According to ωB97M-V//ωB97X-D3(BJ), the gas-phase dissociation N2H⁺ → NH⁺ + N (parent molecule: diazenyl radical) (remark: not checked against measurements; a ground state's spin is unsure) has a dissociation energy D_0 of 11.23 eV.
According to ωB97M-V//ωB97X-D3(BJ), the gas-phase dissociation AlMe2(NEt2)⁺ → AlMe(NEt2)⁺ + CH3 (remark: not checked against measurements) has a dissociation energy D_0 of 1.83 eV.
At the ωB97M-V//ωB97X-D3(BJ) level, the dissociation of gaseous InCl$_{2}$(NiPr$_{2}$)⁻ into InCl$_{2}$⁻ and NiPr$_{2}$ (remark: not checked against measurements) shows a dissociation energy D_0 of 0.88 eV.
According to ωB97M-V//ωB97X-D3(BJ), the Bi(OH)⁺ + OH dissociation channel of isolated Bi(OH)$_{2}$⁺ (remark: not checked against measurements) has a dissociation energy D_0 of 2.98 eV.
According to ωB97M-V//ωB97X-D3(BJ), the gas-phase dissociation Ti(vinyl)4⁺ (rearranged) → Ti(vinyl)3⁺ + C2H3 (remark: not checked against measurements) has a dissociation energy D_0 of 3.78 eV.
According to ωB97M-V//ωB97X-D3(BJ), the gas-phase dissociation MoOCl(OEt)⁻ → MoCl(OEt) + O⁻ (remark: not checked against measurements) has a dissociation energy D_0 of 6.74 eV.
According to ωB97M-V//ωB97X-D3(BJ), the gas-phase dissociation GeHF2Cl⁺ → GeHF2⁺ + Cl (remark: not checked against measurements) has a dissociation energy D_0 of 1.05 eV.
According to ωB97M-V//ωB97X-D3(BJ), the gas-phase dissociation Ru(CO)3(tBu-dad)⁺ → Ru(CO)2(tBu-dad) + CO⁺ (tBu-dad: 1,4-di-tert-butyl-1,4-diazabutadiene) (remark: not checked against measurements; a ground state's spin is unsure) has a dissociation energy D_0 of 9.58 eV.